Simulation summary

Formula & Symmetry & Theory & Result \\
\hline
P1 Te1 Zr1 & P4/nmm & r²SCAN+rVV10 & real part of the dielectric constant at a wavelength of 633 nm 10; imaginary part of the dielectric function at 633 nm 7.8 \\
Al3 B1 Nb5 & P6_3/mcm & r2SCAN meta-GGA & size of the B NMR quadrupolar coupling CQ 0.530 MHz; highest-frequency B NQR line 0.265 MHz \\